Calculations on ScPd2Au (space group #59) with r²SCAN yield a Sc 3d contribution to N(E_F) in states per eV per Sc atom of 0.55, a Pd 4d contribution to N(E_F) in states per eV per Pd atom of 0.15 and an Au 5d contribution to N(E_F) in states per eV per Au atom of 0.089.
Calculations on PdAuS2 (space group R-3m) with r²SCAN yield a Pd 4d contribution to N(E_F) in states per eV per Pd atom of 0.77, an Au 5d contribution to N(E_F) in states per eV per Au atom of 0.096 and a S 3p contribution to N(E_F) in states per eV per S atom of 0.51.
Calculations on Fe5SiC (space group #36) with r²SCAN yield a Fe 3d contribution to N(E_F) in states per eV per Fe atom of 0.54, a Si 3p contribution to N(E_F) in states per eV per Si atom of 0.19 and a C 2p contribution to N(E_F) in states per eV per C atom of 0.16.
With r²SCAN, we obtain for Ti4CoSb2 (space group #140) a Ti 3d contribution to N(E_F) in states per eV per Ti atom of 0.61, a Co 3d contribution to N(E_F) in states per eV per Co atom of 0.43, a Sb 5s contribution to N(E_F) in states per eV per Sb atom of 0.004 and a Sb 5p contribution to N(E_F) in states per eV per Sb atom of 0.066.
Calculations on Pd4Zn3Si (space group #139) with r²SCAN yield a Pd 4d contribution to N(E_F) in states per eV per Pd atom of 0.27, a Zn 3d contribution to N(E_F) in states per eV per Zn atom of 0.007 and a Si 3p contribution to N(E_F) in states per eV per Si atom of 0.52.
With r²SCAN, we obtain for Y3Ag5 (space group #189) an Y 4d contribution to N(E_F) in states per eV per Y atom of 1.03 and an Ag 4d contribution to N(E_F) in states per eV per Ag atom of 0.037.
Calculations on Cu2TaGe (space group #123) with r²SCAN yield a Cu 3d contribution to N(E_F) in states per eV per Cu atom of 0.11, a Ta 5d contribution to N(E_F) in states per eV per Ta atom of 0.83, a Ge 4s contribution to N(E_F) in states per eV per Ge atom of 0.001 and a Ge 4p contribution to N(E_F) in states per eV per Ge atom of 0.082.
Calculations on V5Ru6Ga (space group Cmmm) with r²SCAN yield a V 3d contribution to N(E_F) in states per eV per V atom of 1.13, a Ru 4d contribution to N(E_F) in states per eV per Ru atom of 0.39, a Ga 4s contribution to N(E_F) in states per eV per Ga atom of 0.019 and a Ga 4p contribution to N(E_F) in states per eV per Ga atom of 0.085.
Calculations on Zr5Ni (space group #123) with r²SCAN yield a Zr 4d contribution to N(E_F) in states per eV per Zr atom of 0.88 and a Ni 3d contribution to N(E_F) in states per eV per Ni atom of 0.58.
With r²SCAN+rVV10, we obtain for Ag2PbRuBr8 (space group #10) an Ag 4d contribution to N(E_F) in states per eV per Ag atom of 0.23, a Pb 6s contribution to N(E_F) in states per eV per Pb atom of 0.048, a Pb 6p contribution to N(E_F) in states per eV per Pb atom of 0.014, a Ru 4d contribution to N(E_F) in states per eV per Ru atom of 1.37 and a Br 4p contribution to N(E_F) in states per eV per Br atom of 0.20.
Calculations on YBi2TaO8 (space group Cmmm) with r²SCAN yield an Y 4d contribution to N(E_F) in states per eV per Y atom of 0.034, a Bi 6s contribution to N(E_F) in states per eV per Bi atom of 0.35, a Bi 6p contribution to N(E_F) in states per eV per Bi atom of 0.010, a Ta 5d contribution to N(E_F) in states per eV per Ta atom of 0.10 and an O 2p contribution to N(E_F) in states per eV per O atom of 0.22.
With r²SCAN+rVV10, we obtain for AgIn3As2Te2 (space group #115) an Ag 4d contribution to N(E_F) in states per eV per Ag atom of 0.002, an In 5s contribution to N(E_F) in states per eV per In atom of 0.00, an In 5p contribution to N(E_F) in states per eV per In atom of 0.00, an As 4s contribution to N(E_F) in states per eV per As atom of 0.00, an As 4p contribution to N(E_F) in states per eV per As atom of 0.001 and a Te 5s contribution to N(E_F) in states per eV per Te atom of 0.00.